Computed values

Calculations on Pt5Se3S (P1) with DFT-r2SCAN yield a density of states within about 0.4 eV of the Fermi energy of 0.303 states/eV per atom and an energy relative to the composition-weighted average of Pt5Se4 and Pt5S4 in their P21/c forms of 4.707 meV per atom.